First-principles data

| Crystal | Case | Theory | Shortest Rh–Rh bond [Å] | Longest Rh–Rh bond length [Å] | Rh(surface)-F(adsorbate) bond distance [Å] |
|---|---|---|---|---|---|
| clean Rh(111) | surface Rh atom (bonded to 9 Rh, and to F of the adsorbate; level with the adsorbate-free surface's top heavy atom; one of 3 alike) beside adsorbed atomic F, surface coverage 1.01 nm⁻² | r2SCAN+rVV10 | 2.60 | 2.74 | 2.21 |